First-principles data

MnAl2Te4 [I-42m] (+3.38% shear strain between [001] and [110]) was studied in GW (G₀W₀@r2SCAN), where its calculated energy gap equals 2.4 eV.
Within SevenNet-l3i5 (machine-learned potential), ordered Sr₂Mg₀.₅Cd₀.₅PAs [No. 6] is found to have a formation energy per atom of -0.9 eV/atom.
Within r2SCAN+D3(BJ), ordered TlOCl₀.₅I₀.₅ [No. 25] ((001)-plane biaxial strain: +1.2%) is found to have a volume per atom of 24 Å³/atom.
HfSSe [P3m1] was studied in rVV10, where its minimum optical phonon frequency ω_min at the Γ point (imaginary modes negative) equals 10.19 cm⁻¹.